Relaxed structures from a DFT study of an ordered monolayer of the amine C10H6F17N (R-NH2 → RNH2*, R = 1H,1H,2H,2H-perfluorodecyl) on bare rutile GeO2(110)

They can include metastable forms, forms that only their symmetry keeps from distorting, and reference structures, such as a clean host or a free molecule. Many lattices were held, and may come from another functional. Learned potentials proposed many of the starting structures, and made any amorphous part.

A slab (20 C, 34 F, 24 Ge, 12 H, 2 N and 48 O atoms), relaxed in rev-vdW-DF2 with the first 36 atoms held:
140
Lattice="6.9763 5.0413 0 -3.643 5.0413 0 0 0 48" pbc="T T F"
O 0.502 4.201 1
O 2.828 5.882 1
O 5.153 7.562 1
Ge -0.66 3.361 2.066
Ge 1.665 5.041 2.066
Ge 3.99 6.722 2.066
O 0.484 1.776 2.162
O 2.809 3.457 2.162
O -1.805 4.944 2.163
O 5.135 5.137 2.162
O 0.52 6.625 2.163
O 2.846 8.305 2.163
Ge 2.324 1.68 2.459
Ge 4.649 3.361 2.459
Ge 6.975 5.041 2.459
O 0.502 4.2 3.44
O 2.827 5.881 3.44
O 5.153 7.561 3.44
O 2.323 1.68 4.256
O 4.649 3.361 4.256
O 6.974 5.041 4.256
Ge 0.502 4.2 5.282
Ge 2.827 5.881 5.282
Ge 5.152 7.561 5.282
O 0.053 2.372 5.391
O 2.378 4.053 5.391
O -1.375 4.349 5.39
O 4.704 5.733 5.391
O 0.95 6.029 5.39
O 3.276 7.71 5.39
Ge 1.161 0.84 5.512
Ge 3.486 2.52 5.512
Ge 5.811 4.201 5.512
O 2.323 1.68 6.677
O 4.649 3.36 6.677
O 6.974 5.041 6.677
O -1.79 2.517 7.302
O 0.495 4.168 7.3
O 2.84 5.864 7.264
Ge 1.652 5.018 8.448
O 0.556 6.566 8.54
Ge 4.016 6.727 8.452
O 2.889 8.252 8.533
O 0.46 1.811 8.619
Ge -0.656 3.352 8.559
O 2.782 3.492 8.6
O -1.766 4.891 8.56
O 5.108 5.175 8.596
Ge -1.309 6.706 8.672
Ge 1.018 8.385 8.653
Ge 3.342 10.068 8.664
O 2.812 5.906 9.661
O 0.502 4.222 9.792
O 5.132 7.565 9.801
O 1.065 8.318 10.529
O 3.374 10.004 10.538
O -1.264 6.652 10.557
Ge 2.847 5.855 11.432
O 0.059 2.359 11.747
O 2.429 4.067 11.66
Ge 0.552 4.17 11.709
O 4.664 5.698 11.71
Ge 5.17 7.522 11.73
O -1.321 4.284 11.924
Ge -2.464 5.841 11.854
O 1.042 5.979 11.854
Ge -0.123 7.528 11.88
O 3.295 7.607 11.868
Ge 2.176 9.193 11.852
O 2.312 1.687 13.033
O 4.646 3.362 13.029
O 6.943 5.045 12.994
N 0.855 4.017 13.824
H 1.127 3.01 13.867
H 5.077 6.145 13.855
N 5.167 7.171 13.898
H 2.877 4.526 13.967
H -0.862 2.236 14.28
H -0.041 4.211 14.284
H 3.201 7.83 14.317
H 1.728 5.863 14.357
H -2.082 4.688 14.543
C 1.941 4.79 14.484
C 4.155 7.724 14.85
C -2.357 4.035 15.386
H 4.026 7.011 15.679
F 5.919 4.516 15.782
F 0.405 1.146 15.918
C 2.121 4.419 15.967
H -1.488 3.905 16.052
H 1.803 3.378 16.151
H 3.186 4.468 16.246
C -3.409 4.823 16.162
F 0.086 5.586 16.406
C 1.366 5.352 16.891
F 1.981 6.588 16.935
C -3.306 4.64 17.706
F 5.734 6.408 18.037
F 3.786 8.342 17.963
F -2.153 5.252 18.109
F 0.319 3.79 18.317
C 1.243 4.804 18.346
F 5.077 4.329 18.433
C 6.12 5.2 18.552
F 2.448 4.26 18.69
F -0.121 6.673 18.964
C 0.867 5.863 19.444
F 1.977 6.624 19.676
C 6.482 5.396 20.071
F 0.372 1.407 20.156
F 4.618 6.789 20.541
F 3.46 9.302 20.504
F -0.744 4.529 20.596
C 0.411 5.226 20.804
F 4.417 4.615 20.972
C 5.265 5.684 21.016
F 1.389 4.358 21.194
F 2.85 2.104 21.528
C 0.151 6.26 21.959
F 1.307 6.937 22.216
C 5.659 5.929 22.519
F -0.408 1.905 22.584
F 6.231 4.788 23.001
F -1.57 5.03 23.057
F 3.953 7.502 23.056
C -0.355 5.607 23.296
F 3.49 5.346 23.354
C 4.461 6.302 23.453
F 0.527 4.637 23.675
F 2.272 2.565 24.123
C -0.519 6.605 24.491
F 0.695 7.147 24.801
C 4.822 6.43 24.972
F -1.168 2.294 25.162
F 5.207 5.243 25.482
F -2.311 5.428 25.595
F 3.718 6.849 25.63
C -1.087 5.965 25.802
F -0.26 5.005 26.267
F 2.447 1.895 26.735

A slab (20 C, 34 F, 24 Ge, 12 H, 2 N and 48 O atoms), relaxed in rev-vdW-DF2 with the first 36 atoms held:
140
Lattice="6.9763 5.0413 0 -3.643 5.0413 0 0 0 48" pbc="T T F"
O 0.502 4.201 1
O 2.828 5.882 1
O 5.153 7.562 1
Ge -0.66 3.361 2.066
Ge 1.665 5.041 2.066
Ge 3.99 6.722 2.066
O 0.484 1.776 2.162
O 2.809 3.457 2.162
O -1.805 4.944 2.163
O 5.135 5.137 2.162
O 0.52 6.625 2.163
O 2.846 8.305 2.163
Ge 2.324 1.68 2.459
Ge 4.649 3.361 2.459
Ge 6.975 5.041 2.459
O 0.502 4.2 3.44
O 2.827 5.881 3.44
O 5.153 7.561 3.44
O 2.323 1.68 4.256
O 4.649 3.361 4.256
O 6.974 5.041 4.256
Ge 0.502 4.2 5.282
Ge 2.827 5.881 5.282
Ge 5.152 7.561 5.282
O 0.053 2.372 5.391
O 2.378 4.053 5.391
O -1.375 4.349 5.39
O 4.704 5.733 5.391
O 0.95 6.029 5.39
O 3.276 7.71 5.39
Ge 1.161 0.84 5.512
Ge 3.486 2.52 5.512
Ge 5.811 4.201 5.512
O 2.323 1.68 6.677
O 4.649 3.36 6.677
O 6.974 5.041 6.677
O -1.819 2.556 7.301
O 0.467 4.207 7.302
O 2.811 5.9 7.266
O 2.765 3.511 8.536
Ge 1.637 5.037 8.453
O 5.095 5.195 8.529
Ge 4.002 6.743 8.45
O 0.445 1.833 8.561
Ge -0.667 3.371 8.559
O -1.781 4.913 8.623
O 0.544 6.589 8.603
O 2.871 8.269 8.601
Ge 2.312 1.697 8.673
Ge 4.635 3.378 8.653
Ge 6.961 5.057 8.664
O 2.844 5.857 9.666
O 0.525 4.199 9.797
O 5.148 7.537 9.792
O 4.585 3.447 10.529
O 6.907 5.112 10.539
O 2.276 1.767 10.557
Ge 2.806 5.905 11.439
Ge 0.476 4.27 11.723
O -1.399 4.364 11.71
O 0.984 6.084 11.685
Ge 5.117 7.59 11.712
O 3.233 7.683 11.709
Ge 1.126 0.882 11.845
O 0.001 2.448 11.913
Ge 3.471 2.579 11.882
O 2.35 4.164 11.896
Ge 5.779 4.221 11.855
O 4.614 5.776 11.863
O 2.319 1.69 13.027
O 1.017 8.403 13.031
O 3.347 10.054 12.998
H -0.453 5.421 13.712
N 0.248 4.629 13.781
H 3.879 7.156 13.938
N 4.781 7.639 13.855
H -2.457 3.591 14.008
H -0.213 3.795 14.144
H -0.242 1.997 14.424
H 1.749 5.961 14.392
H 5.193 5.03 14.453
H 2.104 4.222 14.693
C 1.325 4.999 14.725
C -1.245 2.055 14.874
C 5.343 5.689 15.32
H -1.236 2.73 15.745
F -2.925 5.456 15.898
H 4.408 5.713 15.898
F 2.755 8.697 15.978
C 0.726 5.151 16.142
C 6.405 5.023 16.189
H -0.01 4.352 16.329
H 0.204 6.115 16.255
F 2.503 3.862 17.025
F 2.674 6.086 17.122
C 1.784 5.028 17.219
C 6.161 5.258 17.708
F -1.058 1.558 17.883
F 5.03 4.565 18.034
F 4.181 8.688 18.308
F -2.329 5.794 18.61
C -3.314 4.851 18.694
C 1.221 5.017 18.679
F 0.286 4.015 18.753
F 0.591 6.216 18.878
F 2.924 3.618 19.581
F 3.182 5.828 19.736
C 2.284 4.802 19.814
C 3.155 9.766 20.18
F 2.383 8.644 20.258
F 6.03 5.821 20.461
F -1.94 3.52 20.975
F -1.908 5.737 21.178
C -2.693 4.624 21.262
C 1.716 4.742 21.277
F 0.886 3.661 21.354
F 1.001 5.878 21.526
F 3.556 3.482 22.15
F 3.645 5.699 22.305
C 2.825 4.611 22.388
C -3.225 4.522 22.739
F 2.84 8.551 22.828
F -0.196 0.661 23.045
F -1.598 3.007 23.602
F -1.116 5.181 23.653
C -2.11 4.255 23.804
F 1.317 3.562 23.927
C 2.273 4.533 23.856
F 1.713 5.738 24.17
F 4.465 4.983 24.733
F 3.722 2.89 24.801
C 3.364 4.199 24.931
C -2.58 4.326 25.295
F 3.407 8.478 25.53
F 0.632 0.524 25.614
F -1.523 4.02 26.082
C 2.897 4.416 26.41
F 1.726 3.779 26.64
F 2.747 5.729 26.682
F 3.84 3.908 27.234

A slab (20 C, 34 F, 24 Ge, 12 H, 2 N and 48 O atoms), relaxed in rev-vdW-DF2 with the first 36 atoms held:
140
Lattice="6.9763 5.0413 0 -3.643 5.0413 0 0 0 48" pbc="T T F"
O 0.502 4.201 1
O 2.828 5.882 1
O 5.153 7.562 1
Ge -0.66 3.361 2.066
Ge 1.665 5.041 2.066
Ge 3.99 6.722 2.066
O 0.484 1.776 2.162
O 2.809 3.457 2.162
O -1.805 4.944 2.163
O 5.135 5.137 2.162
O 0.52 6.625 2.163
O 2.846 8.305 2.163
Ge 2.324 1.68 2.459
Ge 4.649 3.361 2.459
Ge 6.975 5.041 2.459
O 0.502 4.2 3.44
O 2.827 5.881 3.44
O 5.153 7.561 3.44
O 2.323 1.68 4.256
O 4.649 3.361 4.256
O 6.974 5.041 4.256
Ge 0.502 4.2 5.282
Ge 2.827 5.881 5.282
Ge 5.152 7.561 5.282
O 0.053 2.372 5.391
O 2.378 4.053 5.391
O -1.375 4.349 5.39
O 4.704 5.733 5.391
O 0.95 6.029 5.39
O 3.276 7.71 5.39
Ge 1.161 0.84 5.512
Ge 3.486 2.52 5.512
Ge 5.811 4.201 5.512
O 2.323 1.68 6.677
O 4.649 3.36 6.677
O 6.974 5.041 6.677
O -1.806 2.538 7.299
O 0.48 4.19 7.3
O 2.824 5.884 7.264
Ge 1.646 5.027 8.45
Ge 4.006 6.737 8.448
O 0.453 1.824 8.587
Ge -0.661 3.362 8.555
O 2.772 3.502 8.564
O -1.775 4.902 8.597
O 5.1 5.187 8.56
O 0.551 6.578 8.575
O 2.879 8.262 8.57
Ge 2.323 1.681 8.675
Ge 4.647 3.363 8.655
Ge 6.971 5.044 8.667
O 2.829 5.877 9.664
O 0.517 4.211 9.794
O 5.142 7.548 9.789
O 4.639 3.374 10.531
O 6.953 5.054 10.542
O 2.33 1.695 10.561
Ge 2.823 5.881 11.437
Ge 0.511 4.217 11.712
Ge 5.132 7.567 11.704
O 3.248 7.659 11.722
O 0.011 2.395 11.822
O 2.4 4.12 11.774
O -1.353 4.34 11.8
O 4.633 5.755 11.837
O 1.01 6.024 11.816
Ge 1.159 0.85 11.861
Ge 3.504 2.536 11.886
Ge 5.8 4.203 11.86
O 2.305 1.727 13.036
O 1.025 8.402 13.033
O 3.351 10.052 13.007
H 1.375 3.242 13.826
N 0.67 4.018 13.798
H 3.791 7.297 13.872
N 4.762 7.636 13.857
H -2.358 3.608 14.031
H -0.217 3.589 14.06
H -0.434 1.643 14.538
H 4.688 4.982 14.472
H 1.889 5.601 14.486
C 0.966 5.084 14.787
H 0.148 5.819 14.754
C 5.545 6.939 14.926
C 4.842 5.651 15.34
H -1.351 2.575 15.791
H 3.867 5.896 15.79
F 3.066 9.253 15.823
H 2.039 3.801 16.182
C 1.125 4.417 16.163
H 0.277 3.74 16.352
C 5.574 4.798 16.358
F 4.729 3.769 16.72
F 2.205 6.272 17.201
F 0.153 1.27 17.324
C 1.166 5.37 17.341
F 0.002 6.106 17.417
C 6.025 5.555 17.653
F 5.016 6.407 18.006
F 2.378 3.701 18.501
F 3.644 8.761 18.479
C 1.348 4.587 18.689
F 0.194 3.873 18.892
C 6.378 4.657 18.885
F 5.234 4.03 19.283
F -2.408 5.91 19.746
F 2.796 6.141 19.765
C 1.65 5.428 19.977
C 0.006 0.398 20.111
F 0.614 6.295 20.168
F -0.811 1.453 20.395
F 2.819 3.637 21.042
F 4.346 8.578 21.124
C 1.846 4.563 21.28
C 3.501 9.612 21.412
F 0.671 3.916 21.543
F 2.28 9.111 21.761
F -1.735 5.956 22.303
F 3.446 6.018 22.306
C 2.258 5.389 22.556
C -2.914 5.359 22.651
F 1.295 6.327 22.785
F -0.174 1.283 22.991
F -1.657 3.58 23.629
F 3.375 3.553 23.603
C -2.652 4.468 23.913
C 2.441 4.516 23.853
F 1.249 3.914 24.143
F 3.188 8.82 24.229
F 4.153 5.828 24.887
F -1.115 5.999 24.957
C 2.908 5.316 25.117
C -2.221 5.257 25.196
F 2.039 6.34 25.353
F 0.433 1.027 25.625
F -1.94 4.361 26.168
F 3.857 3.44 26.291
C 2.995 4.471 26.433
F 1.783 3.986 26.783
F 3.441 5.277 27.421

A slab (10 C, 17 F, 16 Ge, 6 H, 1 N and 32 O atoms), relaxed in rev-vdW-DF2 with the first 24 atoms held:
82
Lattice="-5.9684 3.3609 0 -4.6508 -3.3609 0 0 0 48" pbc="T T F"
O -6.474 -0.84 1
O -4.149 0.84 1
Ge -5.311 0 2.066
Ge -2.986 1.681 2.066
O -4.167 -1.585 2.162
O -8.781 -0.097 2.163
O -1.841 0.096 2.162
O -6.456 1.584 2.163
Ge -2.327 -1.681 2.459
Ge -0.002 0 2.459
O -6.474 -0.841 3.44
O -4.149 0.84 3.44
O -2.328 -1.681 4.256
O -0.002 0 4.256
Ge -6.475 -0.841 5.282
Ge -4.149 0.84 5.282
O -4.598 -0.989 5.391
O -8.351 -0.693 5.39
O -2.272 0.692 5.391
O -6.026 0.988 5.39
Ge -3.49 -2.521 5.512
Ge -1.165 -0.841 5.512
O -2.328 -1.681 6.677
O -0.002 -0.001 6.677
O -6.461 -0.86 7.285
O -4.136 0.822 7.286
O -8.741 -0.154 8.548
Ge -5.29 0 8.479
O -6.415 1.526 8.545
Ge -2.994 1.66 8.48
O -4.192 -1.549 8.604
O -1.868 0.131 8.602
Ge -8.285 1.666 8.67
Ge -5.958 3.342 8.666
O -6.487 -0.822 9.696
O -4.156 0.847 9.797
O -5.919 3.276 10.54
O -8.251 1.617 10.552
Ge -6.453 -0.87 11.472
O -4.633 -1.018 11.739
O -2.232 0.71 11.736
Ge -4.116 0.808 11.767
O -8.26 -0.743 11.886
Ge -9.448 0.796 11.859
O -6.009 0.882 11.914
Ge -7.112 2.482 11.9
O -2.382 -1.647 13.025
O -5.938 3.316 13.02
H -3.653 -0.465 13.814
N -3.988 0.523 13.839
H -6.737 -2.016 14.198
H -4.943 0.566 14.217
H -8.54 -0.117 14.385
C -3.042 1.249 14.736
C -8.176 -0.744 15.21
H -2.83 0.6 15.604
H -7.321 -0.219 15.665
F -4.372 -2.114 15.845
F -5.745 1.909 15.793
C -4.599 2.532 16.275
C -9.657 0.578 16.833
F -8.502 1.266 17.086
F -4.162 1.763 17.337
F -5.819 -0.813 17.67
F -1.025 -0.166 17.905
C -4.557 -2.781 18.14
C -5.007 -1.357 18.631
F -3.896 -0.582 18.767
F -9.799 -0.003 19.137
F -6.92 0.704 19.535
F -2.27 1.268 19.846
C -5.787 -1.352 19.999
C -6.191 0.079 20.508
F -5.051 0.791 20.735
F -4.998 -1.927 20.952
F -2.072 -1.114 21.465
F -8.225 -0.54 21.604
C -7.037 0.089 21.828
C -7.374 1.513 22.386
F -6.256 2.175 22.749
F -6.358 -0.579 22.806
F -8.164 1.364 23.472

A slab (10 C, 17 F, 16 Ge, 6 H, 1 N and 32 O atoms), relaxed in rev-vdW-DF2 with the first 24 atoms held:
82
Lattice="4.6508 3.3609 0 -3.643 5.0413 0 0 0 48" pbc="T T F"
O 0.502 4.201 1
O 2.828 5.882 1
Ge -0.661 3.361 2.066
Ge 1.665 5.041 2.066
O 0.484 1.776 2.162
O 2.809 3.457 2.162
O -1.805 4.944 2.163
O 0.52 6.625 2.163
Ge 2.324 1.68 2.459
Ge 4.649 3.361 2.459
O 0.502 4.2 3.44
O 2.827 5.881 3.44
O 2.323 1.68 4.256
O 4.649 3.361 4.256
Ge 0.501 4.2 5.282
Ge 2.827 5.881 5.282
O 0.053 2.372 5.391
O 2.378 4.053 5.391
O -1.375 4.349 5.39
O 0.95 6.029 5.39
Ge 1.161 0.84 5.512
Ge 3.486 2.52 5.512
O 2.323 1.68 6.677
O 4.649 3.36 6.677
O 0.515 4.183 7.286
O 2.84 5.861 7.285
Ge -0.67 3.34 8.478
O -1.769 4.885 8.545
Ge 1.685 5.043 8.48
O 0.564 6.571 8.547
O 0.457 1.812 8.605
O 2.784 3.493 8.608
Ge -1.308 6.704 8.659
Ge 1.017 8.387 8.678
O 0.484 4.22 9.697
O -1.83 2.531 9.792
O -1.261 6.641 10.535
O -3.59 4.974 10.559
Ge 0.521 4.168 11.474
O 0.091 2.389 11.738
O 2.351 4.021 11.715
Ge 2.848 5.834 11.757
O -1.286 4.288 11.91
Ge -2.434 5.853 11.884
O 0.975 5.929 11.887
Ge -0.135 7.528 11.874
O 0.007 0.007 13.023
O 2.329 1.695 13.026
H -0.763 1.572 13.787
N -1.577 2.226 13.822
H -1.266 3.118 14.226
H 1.729 4.018 14.227
H 0.202 6.03 14.351
C 2.086 4.933 14.727
C 0.938 5.852 15.154
H 1.322 6.836 15.471
H 2.642 4.6 15.62
F -1.98 5.981 15.858
F -0.235 3.949 15.987
C 0.223 5.229 16.331
C -1.019 6.036 16.834
F 3.014 2.301 16.984
F 1.088 5.054 17.386
F -0.219 1.295 17.731
F -2.038 4.238 18.005
C -1.648 5.541 18.185
C 0.756 1.329 18.691
F 1.154 2.62 18.867
F -0.695 5.589 19.155
F 2.607 5.051 19.663
F 0.702 7.93 19.838
C 0.142 0.802 20.044
C -1.051 1.664 20.599
F -0.609 2.939 20.81
F -2.519 5.821 20.99
F 0.757 5.353 21.628
F 2.532 3.224 21.762
C 2.989 4.498 21.943
C 1.79 5.342 22.497
F 2.166 6.615 22.749
F -0.695 1.13 22.906
F 1.376 4.775 23.652

A slab (10 C, 17 F, 16 Ge, 6 H, 1 N and 32 O atoms), relaxed in rev-vdW-DF2 with the first 24 atoms held:
82
Lattice="-5.9684 3.3609 0 -4.6508 -3.3609 0 0 0 48" pbc="T T F"
O -6.474 -0.84 1
O -4.149 0.84 1
Ge -5.311 0 2.066
Ge -2.986 1.681 2.066
O -4.167 -1.585 2.162
O -8.781 -0.097 2.163
O -1.841 0.096 2.162
O -6.456 1.584 2.163
Ge -2.327 -1.681 2.459
Ge -0.002 0 2.459
O -6.474 -0.841 3.44
O -4.149 0.84 3.44
O -2.328 -1.681 4.256
O -0.002 0 4.256
Ge -6.475 -0.841 5.282
Ge -4.149 0.84 5.282
O -4.598 -0.989 5.391
O -8.351 -0.693 5.39
O -2.272 0.692 5.391
O -6.026 0.988 5.39
Ge -3.49 -2.521 5.512
Ge -1.165 -0.841 5.512
O -2.328 -1.681 6.677
O -0.002 -0.001 6.677
O -6.461 -0.859 7.283
O -4.136 0.823 7.286
O -8.741 -0.154 8.549
Ge -5.29 0.001 8.477
O -6.415 1.527 8.547
Ge -2.993 1.661 8.479
O -4.192 -1.549 8.604
O -1.868 0.132 8.602
Ge -8.285 1.667 8.672
Ge -5.958 3.343 8.667
O -6.485 -0.821 9.693
O -4.155 0.847 9.795
O -5.918 3.278 10.543
O -8.254 1.621 10.552
Ge -6.45 -0.868 11.47
O -4.631 -1.016 11.742
O -2.23 0.714 11.732
Ge -4.115 0.813 11.761
O -8.258 -0.738 11.879
Ge -9.448 0.796 11.867
O -6.01 0.884 11.908
Ge -7.111 2.486 11.895
O -2.38 -1.643 13.024
O -5.938 3.311 13.027
H -3.672 -0.444 13.808
N -3.983 0.551 13.821
H -6.687 -2.109 14.215
H -4.931 0.606 14.216
H -8.023 0.041 14.344
C -3.016 1.247 14.716
C -8.117 -0.714 15.142
H -9.175 -0.72 15.452
H -2.903 0.614 15.611
F -5.926 -0.312 15.995
F -7.033 2.054 15.965
C -7.287 -0.28 16.327
F -2.98 -2.014 16.833
C -7.591 1.163 16.849
F -7.447 -1.159 17.374
F -5.303 -2.941 17.956
F -5.715 1.191 18.303
C -7.057 1.462 18.296
F -2.652 -0.171 18.741
C -1.312 -0.429 18.797
F -7.693 0.63 19.168
F -5.1 -1.182 19.954
C -0.81 -0.163 20.265
F -5.435 2.963 20.303
C -5.727 -2.065 20.787
F -7.071 -1.828 20.757
F -1.441 -1.031 21.106
F -4.95 0.584 22.015
C -5.22 -1.798 22.247
F -3.868 -1.972 22.29
C -5.521 -0.362 22.795
F -6.85 -0.133 22.862
F -5.81 -2.684 23.102
F -5 -0.266 24.038

A slab (20 C, 34 F, 40 Ge, 12 H, 2 N and 80 O atoms), relaxed in rev-vdW-DF2 with the first 60 atoms held:
188
Lattice="11.6271 8.4022 0 -3.643 5.0413 0 0 0 48" pbc="T T F"
O -1.823 2.521 1
O 0.502 4.201 1
O 2.828 5.882 1
O 5.153 7.562 1
O 7.479 9.242 1
Ge -0.66 3.361 2.066
Ge 1.665 5.041 2.066
Ge 3.99 6.722 2.066
Ge 6.316 8.402 2.066
Ge 8.641 10.083 2.066
O 0.484 1.776 2.162
O 2.81 3.457 2.162
O -1.805 4.944 2.163
O 5.135 5.137 2.162
O 0.52 6.625 2.163
O 7.46 6.818 2.162
O 2.846 8.305 2.163
O 9.786 8.498 2.162
O 5.171 9.986 2.163
O 7.497 11.666 2.163
Ge 2.324 1.68 2.459
Ge 4.649 3.361 2.459
Ge 6.975 5.041 2.459
Ge 9.3 6.722 2.459
Ge 11.625 8.402 2.459
O 0.502 4.2 3.44
O 2.827 5.881 3.44
O 5.153 7.561 3.44
O 7.478 9.242 3.44
O 9.804 10.922 3.44
O 2.323 1.68 4.256
O 4.649 3.361 4.256
O 6.974 5.041 4.256
O 9.299 6.722 4.256
O 11.625 8.402 4.256
Ge 0.501 4.2 5.282
Ge 2.827 5.881 5.282
Ge 5.152 7.561 5.282
Ge 7.478 9.242 5.282
Ge 9.803 10.922 5.282
O 0.053 2.372 5.391
O 2.378 4.053 5.391
O -1.375 4.349 5.39
O 4.704 5.733 5.391
O 0.95 6.029 5.39
O 7.029 7.413 5.391
O 3.276 7.71 5.39
O 9.355 9.094 5.391
O 5.601 9.39 5.39
O 7.926 11.07 5.39
Ge 1.161 0.84 5.512
Ge 3.486 2.52 5.512
Ge 5.811 4.201 5.512
Ge 8.137 5.881 5.512
Ge 10.462 7.562 5.512
O 2.323 1.68 6.677
O 4.649 3.36 6.677
O 6.974 5.041 6.677
O 9.3 6.721 6.677
O 11.625 8.402 6.677
O -1.819 2.516 7.291
O 0.487 4.184 7.269
O 2.85 5.891 7.272
O 5.153 7.555 7.295
O 7.48 9.237 7.287
Ge 1.667 5.04 8.401
Ge -0.678 3.344 8.497
Ge 4.01 6.733 8.504
Ge 6.302 8.389 8.48
Ge 8.653 10.088 8.477
O 0.451 1.82 8.588
O 2.776 3.505 8.566
O -1.77 4.894 8.574
O 5.103 5.182 8.591
O 0.558 6.574 8.551
O 7.425 6.86 8.588
O 2.881 8.257 8.578
O 9.754 8.543 8.585
O 5.203 9.935 8.572
O 7.532 11.617 8.569
Ge -1.315 6.719 8.672
Ge 1.007 8.397 8.676
Ge 3.333 10.078 8.686
Ge 5.659 11.758 8.67
Ge 7.984 13.438 8.68
O 0.518 4.216 9.692
O 2.808 5.872 9.701
O 7.473 9.245 9.703
O 5.151 7.567 9.804
O 9.796 10.924 9.797
O -1.294 6.714 10.544
O 5.667 11.739 10.547
O 1.003 8.375 10.551
O 3.339 10.061 10.565
O 7.994 13.419 10.556
Ge 0.52 4.199 11.484
Ge 2.821 5.868 11.495
Ge 7.483 9.234 11.484
Ge -1.8 2.513 11.748
O 0.075 2.416 11.754
O 2.349 4.09 11.827
O -1.294 4.332 11.818
O 4.644 5.73 11.794
O 0.988 5.973 11.844
O 7.034 7.459 11.803
O 3.27 7.634 11.839
Ge 5.16 7.554 11.761
O 9.308 9.095 11.808
O 7.93 10.996 11.847
Ge -2.468 5.873 11.871
Ge -0.155 7.552 11.939
Ge 2.152 9.217 11.898
O 5.663 9.364 11.858
Ge 4.493 10.915 11.895
Ge 6.812 12.582 11.899
O 2.304 1.673 13.033
O -3.63 5.023 13.022
O 6.958 5.034 13.034
O 9.281 6.724 13.04
O 1.003 8.397 13.048
N 9.775 10.932 13.823
N 5.086 7.416 13.871
H 5.065 6.391 13.984
H 9.011 11.602 14.02
H 0.261 2.649 14.088
H 4.155 7.785 14.115
H 9.437 9.992 14.06
H 7.104 7.852 14.324
H -1.019 4.988 14.397
H 5.876 10.106 14.36
F 1.488 4.957 14.65
C -0.653 2.836 14.67
C 6.119 7.955 14.806
C -0.724 4.273 15.187
C 5.812 9.401 15.209
H -0.639 2.127 15.511
H 4.79 9.48 15.617
F 6.99 12.155 15.63
C 0.617 4.744 15.706
H 6.13 7.314 15.703
F -0.27 6.952 15.831
F 8.087 9.723 15.816
F 2.598 7.001 15.947
H -1.466 4.351 15.998
C 6.777 9.869 16.274
F 1.218 3.802 16.521
C 0.469 6.051 16.543
F 4.952 4.068 16.707
C 6.592 11.369 16.682
F 8.901 6.538 16.904
C 1.769 6.777 17.016
F 0.328 0.484 17.246
F 6.683 9.106 17.419
F -0.234 5.688 17.667
C 1.472 8.175 17.693
F 8.68 11.402 17.819
F 2.425 5.972 17.901
F 9.83 8.856 17.884
C 7.39 11.835 17.948
F 6.447 5.931 18.049
F 3.809 8.535 18.003
C 11.067 8.353 18.146
F 3.965 3.052 18.416
C 2.608 8.668 18.651
F -0.523 2.653 18.878
C 6.082 5.126 19.095
F 6.841 11.27 19.06
F 1.579 2.013 19.165
F 4.773 5.365 19.389
C -0.126 0.401 19.588
C 0.316 1.909 19.658
F 7.762 7.665 19.658
F 2.618 7.884 19.766
F -2.722 4.666 19.992
F 4.561 10.063 20.186
F 0.66 4.745 20.313
C 6.939 5.508 20.348
F 10.451 8.612 20.437
C 7.051 7.044 20.622
F 5.82 7.598 20.686
C 0.296 2.507 21.104
F 2.402 3.677 21.131
C 1.07 3.86 21.252
F -0.996 2.731 21.474
F 6.378 4.94 21.452
F 7.678 7.227 21.804
F 0.86 1.61 21.966
F 0.815 4.373 22.474
